Calculated properties

Q: What does r2SCAN give for Ag2S3 in Fdd2?
A: The computed least direct gap is 1.26 eV.

Q: What does r²SCAN, harmonic give for Hf5Ge4 in Pnma?
A: The lowest optical phonon at Γ (negative if imaginary) by r2SCAN is 43 cm⁻¹, the highest phonon at Γ without the LO shift by r2SCAN is 264 cm⁻¹, the lowest phonon among the waves that double the cell (negative if imaginary) by r2SCAN is 27 cm⁻¹, the most imaginary phonon (negative, or 0 if there is none) by r2SCAN is 0 cm⁻¹, the top of the phonon spectrum by r2SCAN is 264 cm⁻¹ and the mean phonon frequency by r2SCAN is 152 cm⁻¹.

Task: estimate the r²SCAN+U+V (U and V by linear response) result for LiCoAsO4 in Pnma (element: Co).
Answer: largest moment of an atom by r2SCAN+U+V 2.65 μB

Q: What does r2SCAN give for Mg17CdAl11 in Cm?
A: The shear modulus is 27 GPa and the Young's modulus is 68 GPa.

Q: What does r²SCAN+rVV10 give for the (101) surface of (N3S4)(NO3) in P21/c?
A: The surface energy is 0.29 J/m².

Q: What does r2SCAN give for Co8RhGe8Te7(010) in P1?
A: The surface energy is 0.57 J/m².

Task: estimate the r2SCAN result for ordered Ga0.875Al0.125As(100) in F-43m.
Answer: surface energy 0.97 J/m²

Q: What does r²SCAN+rVV10 give for Y4CI5 in C2/m?
A: The computed band gap is 0.00 eV.

Task: estimate the r2SCAN result for CaCu5-type ThFe5.
Answer: elongation of the equilibrium shape 1.14, flatness of the equilibrium shape 1, share of the equilibrium shape on its main form of face 33 %, mean surface energy of the equilibrium shape 1.977 J/m², formation energy of a 5 nm particle 0.251 eV per atom and sphericity of the equilibrium shape 0.97

Task: estimate the HSE06 result for chalcopyrite AgGaS2 in I-42d.
Answer: computed least direct gap 2.29 eV and computed band gap with spin-orbit coupling 2.28 eV
In experiments on it, the band gap is 2.7 eV and the band gap is 2.75 eV (chalcopyrite).

Task: estimate the r²SCAN+U result for the (20-1) surface of Ag2CuFeO4 in C2/m.
Answer: surface energy 0.72 J/m²

Q: What does r²SCAN+rVV10 give for Cu2HgGeTe3S in Cm?
A: The elongation of the equilibrium shape is 1.01, the flatness of the equilibrium shape is 1.081, the share of the equilibrium shape on its main form of face is 13 %, the mean surface energy of the equilibrium shape is 0.49 J/m², the formation energy of a 5 nm particle is -0.069 eV per atom and the sphericity of the equilibrium shape is 0.97.